Calculated properties

| Crystal | Symmetry | System | Method | Remark | Result |
|---|---|---|---|---|---|
| Ir3Pt | P4/mmm | nickel at the platinum position, 1 in every 8 substituted | optB88-vdW | - | mean density of states in a window of roughly ±0.4 eV centred on E_F 1.105 states/eV per atom |
| Sc2O | P-3m1 | (11-20) facet, thickness t = 4.8 Å | LDA | - | mean density of states in a window of roughly ±0.2 eV centred on E_F 1.250 states/eV per atom |
| PtTe | R-3m | - | rMS-RPBEl | - | mean density of states in a window of roughly ±0.4 eV centred on E_F 0.437 states/eV per atom |
| ordered InAs0.875Sb0.125 | P-4m2 | - | r2SCAN | - | calculated HOMO-LUMO gap 0.000 eV |
| CsRbTe3 | Cc | - | BLYP | - | calculated largest spacing between adjacent energy levels near the Fermi level 0.559 eV; calculated HOMO-LUMO gap 0.559 eV |
| AgCuZnGeTe4 | I-4 | cadmium at the silver position, 12.5% Cd-doped | r2SCAN | - | lattice constant a 6.150 angstrom; cell length c 12.29 angstrom; mean distance between the dopant and its 4 nearest neighbours 2.811 angstrom; relative variation of the volume per atom 0.702 % |
| Bi5SbS4Te5 | P3m1 | arsenic at the sulfur position (site 1 of 4), 1 in every 12 substituted | r2SCAN+D3(BJ) | - | substitution energy 1.29 eV |
| LaPt4Pd | P-6m2 | Li substituting for Pd, 1 in 6 | HSE12s | - | mean density of states in a window of roughly ±0.4 eV centred on E_F 0.485 states/eV per atom |
| Ba3MgFe2O9 | P-3m1 | neutral missing oxygen atom (next to 2 Fe), supercell of 30 atoms | HSE06 | - | calculated largest spacing between adjacent energy levels near the Fermi level 1.116 eV; calculated HOMO-LUMO gap 1.116 eV; net spin magnetisation per cell 0.000 Bohr magnetons; largest atomic spin magnetic moment 3.344 Bohr magnetons |
| Ti2NbRu3 | - | (110) film, about 9 Å thick ({110} on the underlying cubic axes), with Al for the outermost Ru | PBEsol | - | work function φ 4.49 eV |
| MoPd9Ag2 | P4/mmm | Pt substituting for Pd (site 1 of 4), 1 in 18 | HSE06 | - | mean density of states in a window of roughly ±0.4 eV centred on E_F 0.619 states/eV per atom |
| Ti3NiS6 | P-31c | tin at the nickel position, 1 in every 4 substituted | r2SCAN | - | mean density of states in a window of roughly ±0.4 eV centred on E_F 0.443 states/eV per atom |
| L12-ordered Fe3Pt | - | rhenium at the iron position, 1 in every 24 substituted | PBEsol+DMFT | - | largest screened d-shell local moment in the paramagnetic phase 2.118 Bohr magnetons; largest instantaneous d-shell magnetic moment 2.553 Bohr magnetons |
| NiCu2Zn3 | P-3m1 | (10-10) facet, thickness t = 10.6 Å | r2SCAN+rVV10 | - | work function φ 4.50 eV |
| Ti6Si2C | P-62m | - | PBEsol | - | E_f -0.71 eV/atom |
| HfZr3Sb2As2 | P3m1 | neutral oxygen interstitial defect, supercell of 32 atoms | r2SCAN | - | mean density of states in a window of roughly ±0.4 eV centred on E_F 0.330 states/eV per atom |
| ordered In0.875Ga0.125P | Cm | arsenic at the phosphorus position (site 5 of 8), 1 in every 16 substituted | HSE06 | - | calculated largest spacing between adjacent energy levels near the Fermi level 1.356 eV; calculated HOMO-LUMO gap 1.356 eV |
| BeHgS2 | Pmn2_1 | (100) facet, thickness t = 7.4 Å | HSE06 | - | valence band maximum below the vacuum level 6.73 eV |
| Be6NiZn | R-3m | (11-20) facet, thickness t = 3.7 Å | HSE12 | doubtful: it includes the strain energy of another functional's geometry | γ_surf 1.77 J m-2 |
| MgZn7S5Te3 | Cm | - | HSE06 | - | calculated largest spacing between adjacent energy levels near the Fermi level 1.934 eV; calculated HOMO-LUMO gap 1.934 eV |
| Sc6WSi7 | P-1 | two solute atoms near each other | r2SCAN | doubtful: the average over energy may be far from the value at the Fermi level itself, and can even change the other way | mean density of states in a window of roughly ±0.4 eV centred on E_F 0.451 states/eV per atom |
| PdNi7 | Fm-3m | neutral Ni-on-Pd antisite, 32-atom cell | LDA | doubtful | net spin magnetisation per cell 18.41 Bohr magnetons |
| MgCd4S3Te2 | I-4m2 | neutral missing tellurium atom, supercell of 30 atoms | r2SCAN | - | mean outward displacement of first-shell atoms from the defect site -0.182 angstrom; displacement d_max of the most displaced host atom 0.790 angstrom |
| Ca2ZnGa7 | P-4m2 | neutral Ga-on-Ca antisite, 30-atom cell | PBEsol | - | mean density of states in a window of roughly ±0.4 eV centred on E_F 0.269 states/eV per atom |
| Ga2S2Te | - | bismuth at the tellurium position in a sheet, 1 in every 12 substituted | rev-vdW-DF2 | - | work function φ 5.27 eV |
| Li2NiIn | F-43m | (110) facet, thickness t = 6.5 Å | PET-OMat-S (machine-learned potential) | - | γ_surf 0.89 J m-2 |
| CsRb4CuSb2 | R-3m | - | revM06 | - | calculated electronic band gap 2.45 eV |
| CsNaZnS2 | - | (001) film, about 8 Å thick (on the ordered crystal's own axes), with Te for the outermost S | PBEsol | - | calculated electronic band gap 1.88 eV |
| ordered AlAs0.75P0.25 | Pm-3m | - | GFN1-xTB (tight binding) | - | aggregate shear-wave velocity V_S 2.855 km s⁻¹; Debye temperature Θ_D from the average sound velocity 373.4 K |
| Mg3Y3Cu2Zn | P31m | Fe substituting for Cu, 1 in 6 | r2SCAN | - | mean density of states in a window of roughly ±0.4 eV centred on E_F 0.765 states/eV per atom |
| ordered Mg0.5Zn0.5Se | Pm | - | r2SCAN | - | hole effective mass (harmonic mean over directions) 0.442 mₑ |
| VIrCoGa | F-43m | Pt substituting for Co, 1 in 8 | r2SCAN | - | mean density of states in a window of roughly ±0.4 eV centred on E_F 0.439 states/eV per atom; spin polarization P close to the Fermi level 84.90 %; net spin magnetisation per cell 17 Bohr magnetons; largest atomic spin magnetic moment 1.681 Bohr magnetons |